ZrZn26Se27 [F-43m]; r²SCAN+rVV10; formation energy from the elements -0.80 eV per atom